DFT-r2SCAN predicts that rock-salt BaO (Fm-3m) has a volume of 21 Å³/atom.